DFT results

* bare amorphous Al2O3, surface Al atom (bonded to 5 O, and to F of the adsorbate; 0.9 Å below the adsorbate-free surface's top heavy atom) beside intact adsorbed WF6, coverage 0.90 per nm²: r2SCAN on r2SCAN+rVV10 geometries (remark: one small patch, and a learned potential made the glass; partly dissociated, with a bond stretched by over 18%; at best metastable, as a reacted form is lower) ground-state Bader charge of Al 2.52 e, Bader charge of Al with the core hole (hole charge included) 3.02 e
* wurtzite aluminum nitride, Hf_Al-V_N complex, charge -2: r2SCAN meta-GGA (remark: the vacancy's electrons may be shared out unevenly) Bader partial charge q on one aluminum atom lying 2.1 Å from the defect center 1.48 e, Al Bader charge averaged over 2 atoms located 2.2 Å from the center of the defect 1.48 e, N Bader charge averaged over 3 atoms located 2.6 Å from the center of the defect -2.27 e, Bader partial charge q on one aluminum atom lying 2.8 Å from the defect center 2.38 e, Bader partial charge q on one nitrogen atom lying 2.9 Å from the defect center -2.42 e, Al Bader charge averaged over 3 atoms located 3.3 Å from the center of the defect 2.39 e
* a-HfO₂ (6.7 OH/nm²), Al atom (bonded to H and 2 C, and to O of the surface) of intact adsorbed AlHMe2, coverage 0.84 per nm²: r2SCAN on r2SCAN+rVV10 geometries (remark: one small patch, and a learned potential made the glass) ground-state Bader charge of Al 2.32 e, Bader charge of Al with the core hole (hole charge included) 2.42 e, core-hole-induced increase in the adsorbate's Bader electron count (overestimates CT) 0.25
* monoclinic zirconia [P2₁/c], Al_Zr-Al_Zr complex, charge -2, atom: Al with 5 O at 1.85 to 2.00 Å, part of the defect: r2SCAN meta-GGA ground-state Bader charge of Al 2.51 e
* bare Al(111), surface Al atom (bonded to 9 Al, and to Si of the adsorbate; 0.2 Å above the adsorbate-free surface's top heavy atom) beside the adsorbed product of the step SiH3(NiPr2) → SiH3* + NiPr2*, coverage 0.91 per nm²: r2SCAN on r2SCAN+rVV10 geometries (remark: the product may have lower forms) ground-state Bader charge of Al 0.63 e, Bader charge of Al with the core hole (hole charge included) -1.01 e
* cubic yttrium oxide, Al_Y-Hᵢ complex, charge +1, on the Y site with 6 O at 2.25 to 2.33 Å, atom: Al with 4 O at 1.82 to 1.84 Å, part of the defect: r2SCAN meta-GGA ground-state Bader charge of Al 2.47 e